Relaxed structures from a DFT study of a neutral S atom on Si's site in H-covered Si(001)-2×1, strained by +3.0% in its plane

They can include metastable forms and reference structures, such as a clean host or a free molecule. Learned potentials proposed many of the starting structures, and made any amorphous part.

A slab (H48SSi223), relaxed in r2SCAN+rVV10 with the first 64 atoms held:
272
Lattice="15.836 0 0 0 15.836 0 0 0 32.5" pbc="T T F"
H 1.154 1.98 6
H 2.805 1.98 6
H 5.113 1.98 6
H 6.764 1.98 6
H 9.072 1.98 6
H 10.723 1.98 6
H 13.031 1.98 6
H 14.682 1.98 6
H 1.154 5.939 6
H 2.805 5.939 6
H 5.113 5.939 6
H 6.764 5.939 6
H 9.072 5.939 6
H 10.723 5.939 6
H 13.031 5.939 6
H 14.682 5.939 6
H 1.154 9.898 6
H 2.805 9.898 6
H 5.113 9.898 6
H 6.764 9.898 6
H 9.072 9.898 6
H 10.723 9.898 6
H 13.031 9.898 6
H 14.682 9.898 6
H 1.154 13.857 6
H 2.805 13.857 6
H 5.113 13.857 6
H 6.764 13.857 6
H 9.072 13.857 6
H 10.723 13.857 6
H 13.031 13.857 6
H 14.682 13.857 6
Si 0 1.98 6.942
Si 3.959 1.98 6.942
Si 7.918 1.98 6.942
Si 11.877 1.98 6.942
Si 0 5.939 6.942
Si 3.959 5.939 6.942
Si 7.918 5.939 6.942
Si 11.877 5.939 6.942
Si 0 9.898 6.942
Si 3.959 9.898 6.942
Si 7.918 9.898 6.942
Si 11.877 9.898 6.942
Si 0 13.857 6.942
Si 3.959 13.857 6.942
Si 7.918 13.857 6.942
Si 11.877 13.857 6.942
Si 0 0 8.273
Si 3.959 0 8.273
Si 7.918 0 8.273
Si 11.877 0 8.273
Si 0 3.959 8.273
Si 3.959 3.959 8.273
Si 7.918 3.959 8.273
Si 11.877 3.959 8.273
Si 0 7.918 8.273
Si 3.959 7.918 8.273
Si 7.918 7.918 8.273
Si 11.877 7.918 8.273
Si 0 11.877 8.273
Si 3.959 11.877 8.273
Si 7.918 11.877 8.273
Si 11.877 11.877 8.273
Si 1.98 0 9.598
Si 5.939 0 9.604
Si 9.897 0 9.598
Si 13.857 0 9.603
Si 1.98 3.959 9.597
Si 5.939 3.959 9.604
Si 9.898 3.959 9.597
Si 13.857 3.96 9.604
Si 1.98 7.918 9.597
Si 5.939 7.918 9.604
Si 9.897 7.918 9.598
Si 13.857 7.918 9.604
Si 1.98 11.877 9.597
Si 5.939 11.877 9.604
Si 9.898 11.877 9.597
Si 13.857 11.877 9.604
Si 1.98 1.98 10.922
Si 5.939 1.98 10.935
Si 9.898 1.98 10.922
Si 13.857 1.979 10.933
Si 1.98 5.938 10.923
Si 5.939 5.938 10.935
Si 9.897 5.938 10.923
Si 13.857 5.939 10.936
Si 1.98 9.898 10.922
Si 5.939 9.898 10.935
Si 9.898 9.898 10.923
Si 13.857 9.897 10.936
Si 1.98 13.856 10.922
Si 5.938 13.857 10.935
Si 9.897 13.856 10.922
Si 13.856 13.857 10.933
Si 0.008 1.98 12.255
Si 3.952 1.98 12.256
Si 7.926 1.98 12.256
Si 11.871 1.981 12.255
Si 0.008 5.938 12.257
Si 3.952 5.938 12.257
Si 7.925 5.937 12.257
Si 11.869 5.939 12.257
Si 0.008 9.897 12.257
Si 3.952 9.899 12.257
Si 7.926 9.898 12.257
Si 11.869 9.898 12.257
Si 0.007 13.856 12.255
Si 3.951 13.856 12.256
Si 7.926 13.856 12.256
Si 11.87 13.857 12.255
Si 0.01 -0.001 13.582
Si 3.949 0 13.583
Si 7.929 0 13.583
Si 11.867 0.001 13.582
Si 0.011 3.959 13.584
Si 3.948 3.959 13.585
Si 7.93 3.959 13.586
Si 11.867 3.959 13.583
Si 0.013 7.918 13.587
Si 3.948 7.918 13.583
Si 7.929 7.918 13.583
Si 11.865 7.918 13.586
Si 0.01 11.877 13.583
Si 3.948 11.878 13.585
Si 7.93 11.877 13.585
Si 11.868 11.878 13.583
Si 1.98 0 14.933
Si 5.939 0 14.885
Si 9.898 0 14.933
Si 13.857 0 14.885
Si 1.979 3.956 14.938
Si 5.939 3.956 14.89
Si 9.899 3.955 14.937
Si 13.857 3.959 14.888
Si 1.983 7.918 14.94
Si 5.939 7.918 14.884
Si 9.894 7.918 14.94
Si 13.857 7.918 14.889
Si 1.978 11.882 14.936
Si 5.939 11.88 14.889
Si 9.9 11.881 14.936
Si 13.857 11.877 14.888
Si 5.939 1.977 16.204
Si 13.857 1.979 16.204
Si 5.939 5.938 16.199
Si 13.857 5.938 16.206
Si 5.939 9.898 16.198
Si 13.857 9.898 16.206
Si 5.939 13.859 16.203
Si 13.857 13.857 16.203
Si 1.978 1.977 16.272
Si 9.899 1.976 16.271
Si 1.982 5.941 16.277
Si 9.897 5.94 16.277
Si 1.98 9.896 16.276
Si 9.897 9.896 16.275
Si 1.979 13.86 16.271
Si 9.9 13.86 16.271
Si 3.996 1.973 17.563
Si 7.882 1.974 17.563
Si 11.915 1.977 17.566
Si 15.798 1.978 17.566
Si 4.004 5.93 17.564
Si 7.875 5.931 17.563
Si 11.914 5.938 17.57
Si 15.801 5.938 17.57
Si 4.002 9.906 17.561
Si 7.876 9.908 17.56
Si 11.913 9.897 17.57
Si 15.8 9.898 17.57
Si 3.996 13.863 17.562
Si 7.882 13.864 17.562
Si 11.916 13.858 17.565
Si 15.799 13.858 17.566
Si 3.906 7.92 18.826
Si 7.973 7.92 18.823
Si 4.01 0 18.893
Si 7.868 0.001 18.893
Si 11.929 -0.001 18.893
Si 15.785 0 18.893
Si 4.012 3.95 18.887
Si 7.865 3.951 18.887
Si 11.929 3.956 18.893
Si 15.784 3.957 18.893
Si 11.939 7.917 18.893
Si 15.776 7.918 18.893
Si 4.012 11.885 18.886
Si 7.867 11.886 18.886
Si 11.93 11.879 18.892
Si 15.785 11.879 18.893
Si 1.98 0 20.106
Si 9.898 -0.001 20.106
Si 1.98 3.956 20.103
Si 9.897 3.956 20.103
Si 1.961 7.918 20.113
Si 9.917 7.917 20.112
Si 1.981 11.879 20.103
Si 9.898 11.879 20.102
Si 5.939 -0.001 20.328
Si 13.857 -0.001 20.331
Si 5.939 3.936 20.317
Si 13.857 3.958 20.331
S 5.937 7.923 20.318
Si 13.857 7.917 20.33
Si 5.939 11.899 20.313
Si 13.857 11.877 20.331
Si 1.98 1.979 21.39
Si 9.9 1.978 21.39
Si 1.975 5.936 21.386
Si 9.902 5.935 21.385
Si 1.975 9.9 21.384
Si 9.904 9.899 21.384
Si 1.978 13.857 21.389
Si 9.898 13.856 21.389
Si 5.94 1.974 21.699
Si 13.858 1.978 21.703
Si 13.857 5.939 21.702
Si 13.857 9.895 21.702
Si 5.939 10.008 21.744
Si 5.938 13.859 21.698
Si 13.856 13.856 21.703
Si 5.937 5.818 21.754
Si 0.135 1.978 22.882
Si 3.828 1.98 22.878
Si 8.052 1.978 22.877
Si 11.744 1.979 22.883
Si 0.134 5.937 22.882
Si 3.821 5.938 22.873
Si 8.054 5.937 22.871
Si 11.743 5.938 22.881
Si 0.135 9.896 22.881
Si 3.823 9.895 22.868
Si 8.055 9.893 22.867
Si 11.743 9.897 22.881
Si 0.134 13.855 22.883
Si 3.827 13.856 22.876
Si 8.05 13.854 22.877
Si 11.742 13.855 22.882
Si 3.199 7.918 24.049
Si 8.678 7.916 24.048
Si 0.774 -0.001 24.057
Si 3.192 0 24.054
Si 11.104 -0.001 24.057
Si 0.773 3.958 24.057
Si 3.192 3.957 24.054
Si 8.685 3.956 24.053
Si 11.105 3.958 24.057
Si 0.779 7.917 24.055
Si 11.099 7.917 24.054
Si 0.774 11.876 24.056
Si 3.195 11.877 24.05
Si 8.683 11.875 24.05
Si 11.102 11.876 24.056
Si 8.686 15.834 24.054
H 0.281 -0.001 25.467
H 3.689 -0.001 25.463
H 0.278 3.962 25.467
H 3.697 3.967 25.46
H 8.181 3.967 25.459
H 11.599 3.963 25.467
H 0.29 7.918 25.467
H 3.707 7.92 25.453
H 8.17 7.918 25.453
H 11.588 7.918 25.466
H 0.282 11.871 25.467
H 3.7 11.865 25.456
H 8.177 11.863 25.456
H 11.594 11.871 25.467
H 8.189 15.834 25.463
H 11.597 15.834 25.467

A slab (H48SSi223), relaxed in r2SCAN+rVV10 with the first 64 atoms held:
272
Lattice="15.836 0 0 0 15.836 0 0 0 32.5" pbc="T T F"
H 1.154 1.98 6
H 2.805 1.98 6
H 5.113 1.98 6
H 6.764 1.98 6
H 9.072 1.98 6
H 10.723 1.98 6
H 13.031 1.98 6
H 14.682 1.98 6
H 1.154 5.939 6
H 2.805 5.939 6
H 5.113 5.939 6
H 6.764 5.939 6
H 9.072 5.939 6
H 10.723 5.939 6
H 13.031 5.939 6
H 14.682 5.939 6
H 1.154 9.898 6
H 2.805 9.898 6
H 5.113 9.898 6
H 6.764 9.898 6
H 9.072 9.898 6
H 10.723 9.898 6
H 13.031 9.898 6
H 14.682 9.898 6
H 1.154 13.857 6
H 2.805 13.857 6
H 5.113 13.857 6
H 6.764 13.857 6
H 9.072 13.857 6
H 10.723 13.857 6
H 13.031 13.857 6
H 14.682 13.857 6
Si 0 1.98 6.942
Si 3.959 1.98 6.942
Si 7.918 1.98 6.942
Si 11.877 1.98 6.942
Si 0 5.939 6.942
Si 3.959 5.939 6.942
Si 7.918 5.939 6.942
Si 11.877 5.939 6.942
Si 0 9.898 6.942
Si 3.959 9.898 6.942
Si 7.918 9.898 6.942
Si 11.877 9.898 6.942
Si 0 13.857 6.942
Si 3.959 13.857 6.942
Si 7.918 13.857 6.942
Si 11.877 13.857 6.942
Si 0 0 8.273
Si 3.959 0 8.273
Si 7.918 0 8.273
Si 11.877 0 8.273
Si 0 3.959 8.273
Si 3.959 3.959 8.273
Si 7.918 3.959 8.273
Si 11.877 3.959 8.273
Si 0 7.918 8.273
Si 3.959 7.918 8.273
Si 7.918 7.918 8.273
Si 11.877 7.918 8.273
Si 0 11.877 8.273
Si 3.959 11.877 8.273
Si 7.918 11.877 8.273
Si 11.877 11.877 8.273
Si 1.979 0.001 9.598
Si 5.938 0.001 9.604
Si 9.898 0.001 9.597
Si 13.856 0.004 9.604
Si 1.98 3.959 9.597
Si 5.939 3.959 9.604
Si 9.897 3.959 9.597
Si 13.857 3.96 9.604
Si 1.98 7.917 9.597
Si 5.939 7.917 9.604
Si 9.897 7.917 9.597
Si 13.857 7.917 9.604
Si 1.979 11.876 9.597
Si 5.938 11.877 9.604
Si 9.898 11.876 9.597
Si 13.856 11.876 9.605
Si 1.98 1.981 10.923
Si 5.939 1.981 10.936
Si 9.897 1.981 10.923
Si 13.857 1.984 10.937
Si 1.98 5.937 10.923
Si 5.939 5.937 10.935
Si 9.897 5.937 10.923
Si 13.856 5.937 10.936
Si 1.979 9.896 10.922
Si 5.939 9.897 10.934
Si 9.898 9.896 10.922
Si 13.857 9.895 10.935
Si 1.979 13.856 10.921
Si 5.938 13.857 10.933
Si 9.898 13.857 10.921
Si 13.856 13.859 10.93
Si 0.009 1.983 12.259
Si 3.951 1.982 12.258
Si 7.926 1.981 12.258
Si 11.868 1.984 12.259
Si 0.008 5.936 12.258
Si 3.952 5.936 12.257
Si 7.925 5.936 12.257
Si 11.869 5.936 12.258
Si 0.008 9.894 12.257
Si 3.952 9.897 12.256
Si 7.925 9.896 12.256
Si 11.869 9.894 12.257
Si 0.005 13.857 12.252
Si 3.951 13.858 12.254
Si 7.926 13.858 12.254
Si 11.872 13.858 12.252
Si 0.01 0.001 13.581
Si 3.948 0.001 13.582
Si 7.929 0 13.582
Si 11.867 0.002 13.581
Si 0.014 3.961 13.592
Si 3.949 3.96 13.589
Si 7.928 3.959 13.589
Si 11.863 3.962 13.592
Si 0.012 7.913 13.586
Si 3.948 7.916 13.583
Si 7.929 7.916 13.583
Si 11.865 7.913 13.587
Si 0.005 11.877 13.577
Si 3.946 11.878 13.579
Si 7.931 11.878 13.579
Si 11.871 11.878 13.578
Si 1.978 0.003 14.932
Si 5.939 0.002 14.884
Si 9.899 0.003 14.932
Si 5.938 3.956 14.894
Si 9.892 3.961 14.95
Si 13.857 3.954 14.891
Si 1.983 7.914 14.938
Si 5.938 7.915 14.885
Si 9.894 7.914 14.939
Si 13.856 7.91 14.89
Si 1.973 11.884 14.925
Si 5.939 11.883 14.879
Si 9.904 11.883 14.925
Si 13.857 11.871 14.888
Si 13.857 15.834 14.885
Si 1.986 3.962 14.95
Si 5.938 1.976 16.207
Si 13.856 1.974 16.206
Si 5.939 5.938 16.207
Si 13.857 5.93 16.209
Si 5.938 9.902 16.187
Si 13.856 9.888 16.207
Si 5.938 13.859 16.198
Si 13.857 13.852 16.199
Si 1.98 1.977 16.277
Si 9.897 1.976 16.277
Si 1.992 5.948 16.296
Si 9.885 5.948 16.296
Si 1.968 9.901 16.257
Si 9.909 9.9 16.257
Si 1.974 13.86 16.264
Si 9.902 13.859 16.264
Si 3.986 9.93 17.529
Si 7.891 9.93 17.529
Si 3.997 1.977 17.569
Si 7.879 1.978 17.569
Si 11.915 1.969 17.568
Si 15.798 1.97 17.568
Si 4.021 5.94 17.593
Si 7.857 5.94 17.593
Si 11.913 5.927 17.572
Si 15.8 5.928 17.572
Si 11.913 9.884 17.567
Si 15.8 9.885 17.567
Si 11.916 13.849 17.56
Si 15.797 13.849 17.56
Si 3.991 13.869 17.552
Si 7.886 13.87 17.552
Si 3.932 7.971 18.832
Si 7.945 7.97 18.832
Si 7.868 -0.002 18.894
Si 4.019 3.947 18.912
Si 7.857 3.948 18.911
Si 11.927 3.946 18.898
Si 15.785 3.946 18.898
Si 11.933 7.902 18.896
Si 15.781 7.903 18.896
Si 4.001 11.892 18.87
Si 7.877 11.892 18.871
Si 11.933 11.867 18.885
Si 15.781 11.868 18.886
Si 4.009 15.834 18.894
Si 11.929 15.822 18.891
Si 15.784 15.823 18.891
Si 1.98 3.937 20.112
Si 9.896 3.937 20.111
Si 1.972 7.893 20.113
Si 9.905 7.892 20.113
Si 1.976 11.867 20.093
Si 9.902 11.867 20.093
Si 1.978 15.823 20.105
Si 9.899 15.822 20.105
S 5.938 8.123 20.17
Si 13.856 3.941 20.333
Si 13.857 7.901 20.327
Si 5.939 11.907 20.28
Si 13.857 11.858 20.326
Si 5.938 15.81 20.329
Si 13.856 15.811 20.326
Si 5.938 3.883 20.353
Si 1.977 1.958 21.398
Si 9.901 1.958 21.398
Si 1.992 5.908 21.401
Si 9.884 5.908 21.401
Si 1.963 9.881 21.366
Si 9.914 9.88 21.366
Si 1.977 13.84 21.383
Si 9.898 13.839 21.383
Si 5.939 9.951 21.624
Si 5.939 1.927 21.719
Si 13.857 1.951 21.694
Si 13.856 5.924 21.701
Si 13.857 9.877 21.699
Si 5.938 13.843 21.688
Si 13.856 13.829 21.703
Si 5.938 5.619 21.925
Si 3.831 9.842 22.814
Si 8.046 9.841 22.813
Si 0.124 1.947 22.88
Si 11.754 1.947 22.88
Si 3.817 1.951 22.896
Si 8.061 1.95 22.895
Si 0.135 5.912 22.881
Si 3.811 5.869 22.93
Si 8.065 5.868 22.929
Si 11.741 5.912 22.881
Si 0.137 9.871 22.875
Si 11.74 9.871 22.875
Si 0.138 13.825 22.881
Si 3.829 13.833 22.864
Si 8.047 13.832 22.865
Si 11.737 13.826 22.881
Si 0.785 7.894 24.05
Si 3.208 7.888 24.042
Si 8.669 7.887 24.041
Si 11.091 7.894 24.05
Si 0.801 11.842 24.043
Si 3.225 11.832 24.009
Si 8.651 11.83 24.009
Si 11.076 11.842 24.043
Si 0.731 3.921 24.068
Si 3.142 3.904 24.101
Si 8.735 3.903 24.1
Si 11.146 3.921 24.068
Si 0.767 15.804 24.057
Si 3.185 15.801 24.057
Si 8.692 15.8 24.058
Si 11.11 15.804 24.057
H 3.711 7.947 25.447
H 8.166 7.946 25.447
H 3.737 11.804 25.413
H 8.14 11.803 25.413
H 0.199 3.931 25.464
H 3.637 3.897 25.51
H 8.239 3.896 25.509
H 11.678 3.931 25.464
H 0.301 7.907 25.463
H 11.575 7.907 25.463
H 0.335 11.84 25.462
H 11.541 11.84 25.462
H 0.271 15.804 25.466
H 3.681 15.792 25.466
H 8.196 15.792 25.467
H 11.606 15.803 25.466

A slab (H48SSi223), relaxed in r2SCAN+rVV10 with the first 64 atoms held:
272
Lattice="15.836 0 0 0 15.836 0 0 0 32.5" pbc="T T F"
H 1.154 1.98 6
H 2.805 1.98 6
H 5.113 1.98 6
H 6.764 1.98 6
H 9.072 1.98 6
H 10.723 1.98 6
H 13.031 1.98 6
H 14.682 1.98 6
H 1.154 5.939 6
H 2.805 5.939 6
H 5.113 5.939 6
H 6.764 5.939 6
H 9.072 5.939 6
H 10.723 5.939 6
H 13.031 5.939 6
H 14.682 5.939 6
H 1.154 9.898 6
H 2.805 9.898 6
H 5.113 9.898 6
H 6.764 9.898 6
H 9.072 9.898 6
H 10.723 9.898 6
H 13.031 9.898 6
H 14.682 9.898 6
H 1.154 13.857 6
H 2.805 13.857 6
H 5.113 13.857 6
H 6.764 13.857 6
H 9.072 13.857 6
H 10.723 13.857 6
H 13.031 13.857 6
H 14.682 13.857 6
Si 0 1.98 6.942
Si 3.959 1.98 6.942
Si 7.918 1.98 6.942
Si 11.877 1.98 6.942
Si 0 5.939 6.942
Si 3.959 5.939 6.942
Si 7.918 5.939 6.942
Si 11.877 5.939 6.942
Si 0 9.898 6.942
Si 3.959 9.898 6.942
Si 7.918 9.898 6.942
Si 11.877 9.898 6.942
Si 0 13.857 6.942
Si 3.959 13.857 6.942
Si 7.918 13.857 6.942
Si 11.877 13.857 6.942
Si 0 0 8.273
Si 3.959 0 8.273
Si 7.918 0 8.273
Si 11.877 0 8.273
Si 0 3.959 8.273
Si 3.959 3.959 8.273
Si 7.918 3.959 8.273
Si 11.877 3.959 8.273
Si 0 7.918 8.273
Si 3.959 7.918 8.273
Si 7.918 7.918 8.273
Si 11.877 7.918 8.273
Si 0 11.877 8.273
Si 3.959 11.877 8.273
Si 7.918 11.877 8.273
Si 11.877 11.877 8.273
Si 1.98 0 9.6
Si 5.939 0 9.604
Si 9.898 0 9.598
Si 13.856 0 9.604
Si 1.98 3.961 9.598
Si 5.939 3.96 9.603
Si 9.898 3.96 9.597
Si 13.856 3.96 9.603
Si 1.98 7.918 9.598
Si 5.939 7.918 9.603
Si 9.898 7.918 9.597
Si 13.856 7.918 9.603
Si 1.979 11.875 9.598
Si 5.939 11.876 9.603
Si 9.897 11.876 9.597
Si 13.856 11.876 9.603
Si 1.98 1.984 10.924
Si 5.939 1.981 10.933
Si 9.898 1.981 10.922
Si 13.856 1.981 10.933
Si 1.979 5.94 10.925
Si 5.94 5.939 10.934
Si 9.897 5.939 10.922
Si 13.855 5.939 10.934
Si 1.98 9.896 10.925
Si 5.94 9.897 10.934
Si 9.898 9.897 10.922
Si 13.855 9.897 10.934
Si 1.979 13.852 10.924
Si 5.939 13.855 10.933
Si 9.897 13.855 10.922
Si 13.855 13.855 10.933
Si 0.005 1.984 12.255
Si 3.954 1.984 12.255
Si 7.926 1.981 12.254
Si 11.87 1.981 12.254
Si 0.005 5.941 12.257
Si 3.954 5.941 12.257
Si 7.926 5.938 12.256
Si 11.869 5.939 12.256
Si 0.005 9.895 12.257
Si 3.954 9.896 12.257
Si 7.926 9.897 12.257
Si 11.869 9.898 12.257
Si 0.005 13.852 12.255
Si 3.954 13.852 12.256
Si 7.925 13.855 12.254
Si 11.869 13.855 12.255
Si 0.011 0 13.574
Si 3.948 0 13.574
Si 7.928 0 13.578
Si 11.867 0 13.578
Si 0.004 3.964 13.587
Si 3.954 3.964 13.587
Si 7.928 3.959 13.584
Si 11.867 3.96 13.584
Si 0.005 7.918 13.588
Si 3.954 7.918 13.588
Si 7.929 7.918 13.584
Si 11.866 7.918 13.584
Si 0.004 11.871 13.588
Si 3.955 11.872 13.588
Si 7.928 11.876 13.584
Si 11.867 11.876 13.584
Si 1.979 0 14.922
Si 5.936 0 14.874
Si 9.897 0 14.925
Si 13.859 0 14.874
Si 1.979 3.959 14.93
Si 5.945 3.961 14.896
Si 9.897 3.955 14.934
Si 13.849 3.961 14.896
Si 1.979 7.918 14.932
Si 5.946 7.918 14.898
Si 9.897 7.918 14.934
Si 13.849 7.918 14.898
Si 1.98 11.877 14.93
Si 5.946 11.875 14.897
Si 9.898 11.88 14.935
Si 13.849 11.874 14.897
Si 5.936 1.973 16.193
Si 13.859 1.972 16.193
Si 5.952 5.947 16.221
Si 13.844 5.947 16.221
Si 5.952 9.889 16.223
Si 13.842 9.889 16.223
Si 5.936 13.864 16.193
Si 13.859 13.863 16.193
Si 1.979 1.977 16.261
Si 9.897 1.974 16.264
Si 1.98 5.938 16.266
Si 9.898 5.937 16.264
Si 1.979 9.899 16.266
Si 9.897 9.899 16.265
Si 1.98 13.859 16.261
Si 9.898 13.862 16.265
Si 7.876 1.963 17.548
Si 11.919 1.963 17.548
Si 7.876 13.873 17.548
Si 11.919 13.873 17.548
Si 3.994 1.974 17.552
Si 15.8 1.975 17.552
Si 3.997 5.934 17.561
Si 7.91 5.923 17.586
Si 11.886 5.923 17.586
Si 15.799 5.934 17.561
Si 3.996 9.902 17.561
Si 7.91 9.911 17.589
Si 11.884 9.911 17.588
Si 15.798 9.902 17.561
Si 3.995 13.861 17.553
Si 15.801 13.862 17.552
Si 4.008 0 18.882
Si 7.867 0 18.88
Si 11.928 0 18.88
Si 15.787 0 18.882
Si 7.864 3.928 18.872
Si 11.931 3.929 18.872
Si 4.007 3.951 18.878
Si 15.788 3.951 18.878
Si 4.006 7.919 18.872
Si 7.806 7.916 18.865
Si 11.99 7.916 18.864
Si 15.788 7.918 18.871
Si 4.007 11.885 18.879
Si 7.865 11.907 18.873
Si 11.93 11.908 18.872
Si 15.788 11.885 18.879
Si 1.979 0 20.097
Si 9.897 0.002 20.088
Si 9.898 3.883 20.055
Si 1.98 3.955 20.096
Si 1.979 7.918 20.099
S 9.897 7.908 20.107
Si 1.979 11.882 20.097
Si 9.897 11.956 20.057
Si 5.938 0 20.313
Si 13.857 0.001 20.313
Si 5.935 3.948 20.307
Si 13.86 3.948 20.307
Si 5.92 7.918 20.331
Si 13.875 7.919 20.331
Si 5.936 11.888 20.308
Si 13.859 11.889 20.308
Si 9.897 5.81 21.316
Si 9.897 10.033 21.318
Si 1.979 1.978 21.382
Si 9.898 1.954 21.368
Si 1.979 5.935 21.376
Si 1.98 9.901 21.376
Si 1.979 13.859 21.382
Si 9.897 13.886 21.369
Si 5.937 1.976 21.686
Si 13.858 1.976 21.685
Si 5.926 5.93 21.671
Si 13.869 5.931 21.671
Si 5.927 9.907 21.672
Si 13.868 9.907 21.672
Si 5.938 13.86 21.686
Si 13.857 13.861 21.686
Si 8.056 5.945 22.798
Si 11.739 5.945 22.798
Si 8.057 9.896 22.801
Si 11.738 9.896 22.801
Si 0.132 1.978 22.871
Si 3.827 1.978 22.871
Si 8.053 1.979 22.856
Si 11.742 1.979 22.856
Si 0.136 5.936 22.869
Si 3.823 5.936 22.869
Si 0.136 9.901 22.869
Si 3.823 9.9 22.869
Si 0.132 13.858 22.871
Si 3.827 13.858 22.871
Si 8.054 13.858 22.856
Si 11.741 13.857 22.857
Si 0.77 0 24.048
Si 3.189 0 24.048
Si 8.689 0.001 24.037
Si 11.106 0 24.037
Si 0.77 3.957 24.046
Si 3.189 3.957 24.046
Si 8.692 3.981 23.993
Si 11.102 3.981 23.993
Si 0.769 7.918 24.041
Si 3.189 7.918 24.041
Si 8.693 7.92 23.968
Si 11.102 7.919 23.968
Si 0.77 11.879 24.047
Si 3.189 11.879 24.047
Si 8.693 11.858 23.997
Si 11.102 11.857 23.998
H 8.191 0.001 25.446
H 11.604 0.001 25.446
H 8.178 4.017 25.397
H 11.616 4.018 25.396
H 8.174 7.917 25.367
H 11.621 7.917 25.367
H 8.178 11.829 25.401
H 11.618 11.829 25.402
H 0.275 0 25.458
H 3.684 0 25.458
H 0.274 3.962 25.456
H 3.685 3.962 25.456
H 0.276 7.918 25.451
H 3.683 7.918 25.451
H 0.274 11.874 25.456
H 3.685 11.874 25.456
